## trigonal In6Ga6TeS2Se9 (P31m)
PET-MAD-S 1.6+D3(BJ) (machine-learned potential) results
volume: 27 Å³ per atom

## orthorhombic Sn2CO6 (C222)
PBEsol results
remark: doubtful
hole mass (harmonic mean over directions): 5.091 m_e

## CoNiCu (P3m1), -3% uniaxial strain along [1-100], other dimensions held
EAM (force field) results
energy relative to the unstrained cell: 9.830 meV/atom
uniaxial stress, positive in tension: -9.736 GPa

## orthorhombic SiS2 (Ibam), at 8 GPa
revPBE+D3(BJ) results
mean electron mass: 0.52 electron masses